## V2WSi5Ge (C2)
r²SCAN results
mean distance from Si to its 10 nearest neighbours: 2.601 Å
mean distance from Ge to its 10 nearest neighbours: 2.617 Å

## Ni<sub>2</sub>Pt<sub>2</sub>AlSi<sub>7</sub> (Fmm2)
r²SCAN results
mean distance from Si to its 10 nearest neighbours: 2.642 Å

## Zr<sub>2</sub>Ta<sub>4</sub>Mo<sub>2</sub>Si<sub>3</sub>Ge (C2)
r²SCAN results
mean distance from Si to its 10 nearest neighbours: 2.634 Å
mean distance from Ge to its 10 nearest neighbours: 2.665 Å

## Ti<sub>2</sub>TaSi<sub>5</sub>Ge (P1)
r²SCAN results
mean distance from Si to its 10 nearest neighbours: 2.683 Å